Simulation summary

ordered Hf$_{0.75}$Zr$_{0.25}$N [Pm$\bar{3}$m, cubic], titanium substitutional on zirconium (Ti$_{\mathrm{Zr}}$), sublattice concentration 1/4 | SevenNet-0 (machine-learned potential) | ΔE$_{sub}$ -0.25 eV